orthorhombic Y2Ca2O5 (Pnma) by r2SCAN → magnetic moment 0.00 Bohr magnetons per atom
monoclinic InY3BaSi2 (P21/c) by r2SCAN → magnetic moment 0.09 Bohr magnetons per atom
monoclinic Mo3Ni2Li2O12 (C2/c) by r²SCAN+U → magnetic moment 0.00 Bohr magnetons per atom
orthorhombic Pd3S (Cmcm) by r2SCAN → magnetic moment 0.00 Bohr magnetons per atom
CrVF5 (C2/c) by r²SCAN+U → magnetic moment 0.00 Bohr magnetons per atom [experiment: saturation moment per atom = 0.123 μB]
orthorhombic GaCu2NiP4 (Pmn21) by r²SCAN+rVV10 → magnetic moment 0.00 Bohr magnetons per atom
cubic Cr4MnCu3O12 (Im-3) by r2SCAN → magnetic moment 0.00 Bohr magnetons per atom
cubic Cr3CaO4 (Pm-3n) by r²SCAN+U → magnetic moment 0.00 Bohr magnetons per atom
orthorhombic Al2GeO5 (Cmcm) by r2SCAN → magnetic moment 0.00 Bohr magnetons per atom
BaMg2Sb2 (P-3m1) by HSEsol → magnetic moment 0.00 Bohr magnetons per atom
Zr2Mo2Si (P21/m) by r2SCAN → magnetic moment 0.00 Bohr magnetons per atom
orthorhombic TaHfN3 (Pnma) by r2SCAN → magnetic moment 0.00 Bohr magnetons per atom
hexagonal Al3FeTa2 (P63/mmc) by r2SCAN → magnetic moment 0.00 Bohr magnetons per atom
Ag3GaI4 (Pmna) by r²SCAN+rVV10 → magnetic moment 0.00 Bohr magnetons per atom
monoclinic CrYLaO6 (Pc) by r2SCAN → magnetic moment 0.00 Bohr magnetons per atom
K7Co7O16 (P-4) by r²SCAN+U → magnetic moment 0.27 Bohr magnetons per atom
Sc2GaO4 (C2/c) by r2SCAN → magnetic moment 0.00 Bohr magnetons per atom
monoclinic TaMgLu2O5N (Pc) by r²SCANh → magnetic moment 0.00 Bohr magnetons per atom
MnFe3Al (P21/c) by r2SCAN → magnetic moment 2.17 Bohr magnetons per atom
rhombohedral Al4B6O15 (R3) by r2SCAN → magnetic moment 0.00 Bohr magnetons per atom
rhombohedral MoLi3O5 (R-3m) by r²SCAN+rVV10 → magnetic moment 0.00 Bohr magnetons per atom
monoclinic ferrous orthotitanate (P2/c) by r²SCAN+U → magnetic moment 0.00 Bohr magnetons per atom [experiment: Fe2TiO4 (spinel, Fd-3m): saturation moment per atom = 0.0514 μB]
Ni2W3Cl14 (P-1) by r²SCAN+U+rVV10 → magnetic moment 0.11 Bohr magnetons per atom
Ag2ScAlO4 (P2/m) by r2SCAN → magnetic moment 0.00 Bohr magnetons per atom
orthorhombic Cu2Y (Imma) by MS2 → magnetic moment 0.00 Bohr magnetons per atom
cubic Be4Ge5As6Te (F-43m) by HSEsol → magnetic moment 0.00 Bohr magnetons per atom
triclinic PbK4O4 (P-1) by r2SCAN → magnetic moment 0.00 Bohr magnetons per atom
triclinic PbNaCs4NS3 (P1) by HSE06 → magnetic moment 0.00 Bohr magnetons per atom
trigonal V2Ga2S5 (P-3m1) by r2SCAN → magnetic moment 0.00 Bohr magnetons per atom
Ti15MnC10 (R3m) by r2SCAN → magnetic moment 0.00 Bohr magnetons per atom
triclinic W6Fe3Mn12NiNaO36 (P1) by r²SCAN+U → magnetic moment 0.73 Bohr magnetons per atom
orthorhombic GeRuO4 (P21212) by r2SCAN → magnetic moment 0.00 Bohr magnetons per atom